At the r2SCAN ΔSCF on r2SCAN+rVV10 geometries level, a surface Ti atom (bonded to 7 Si, and to N of the adsorbate; 0.2 Å above the adsorbate-free surface's top heavy atom; one of 2 alike) beside reacted Sn(NMe2)4 (split into C2H6NSn (on Si and Ti), 2 × C2H6N (on Ti) and C2H6N (on Si)) on pristine (001) facet of C54-type TiSi<sub>2</sub> (adsorbed at a surface density of 0.64 × 10¹⁴ per cm²) (remark: its lab check passed, but had no case like this; the thin slab distorts; the surface is metastable, as it has a lower form; other products may be lower) shows a XPS chemical shift of Ti 2p3/2 from the substrate component of 0.82 eV, an initial-state part of BE(Ti 2p3/2) − BE(substrate Ti 2p3/2) of 1.10 eV and a final-state contribution to the Ti 2p3/2 core-level shift relative to the substrate peak of -0.28 eV.
According to PBEsol ΔSCF on r2SCAN+rVV10 geometries, a surface Ti atom (bonded to 6 N; 3.5 Å below the surface's top heavy atom; one of 12 alike) of TiN(111) with a complete NH monolayer at the would-be N positions (remark: its lab check passed, but had no case like this; an idealized termination) has a XPS chemical shift of Ti 2p3/2 from the substrate component of -0.01 eV.